First-principles data

Crystal, System, Functional, Length of the shortest adsorbate-to-surface N-Pt bond [Å], Largest change in Si–N bond distance upon adsorption [Å], Largest change in C–N bond distance upon adsorption [Å], Largest change in Si–C bond distance upon adsorption [Å]
(dimethylamino)trimethylsilane adsorbed on clean Pt(111), 0.94 intact molecules per nm², r2SCAN+rVV10, 2.24, 0.113, 0.037, -0.015